{"formula": "ordered LiAl0.5Ga0.5C", "sg": "P-4m2", "xc": "LDA", "V/N [Å³/atom]": 9.5}